First-principles data

[r2SCAN meta-GGA] Mn6FeAlSi2 [P21]: crystallographic density D_x = 6.09 g/cm^3, cohesive energy of the solid = 3.91 eV atom⁻¹, Fermi-level density of states = 0.54 per eV per atom
[r2SCAN+rVV10] Li3BO3 [P2/c]: crystallographic density D_x = 2.27 g/cm^3, decomposition energy ΔE_d (compound minus competing phases) = 42 meV per atom, cohesive energy of the solid = 5.22 eV atom⁻¹
[r2SCAN+rVV10] Ag3SbS3 [R3]: crystallographic density D_x = 5.14 g/cm^3, decomposition energy ΔE_d (compound minus competing phases) = 117 meV per atom, cohesive energy of the solid = 3.17 eV atom⁻¹; vs experiment: Ag3SbS3 (pyrargyrite, R3c): density 5.85 g/cm³ (298 K)
[r2SCAN+U] AgNi3O4 [Cmmm]: crystallographic density D_x = 7.28 g/cm^3, decomposition energy ΔE_d (compound minus competing phases) = 103 meV per atom, Fermi-level density of states = 0.16 per eV per atom